formula, space group, theory, remark, average DOS within approximately ±0.2 eV of the Fermi level [states/eV per atom]
RhPdCu6, P4/mmm, DFT-PBEsol, doubtful, 0.700